{"compound": "CuGe2", "space_group": "Fmmm", "method": "DFT (PBE)", "DOS within ~0.4 eV of EF [states/eV per atom]": 0.350}
{"compound": "W2GeSi3", "space_group": "Cmmm, #65", "method": "DFT-LDA", "DOS within ~0.4 eV of EF [states/eV per atom]": 0.164}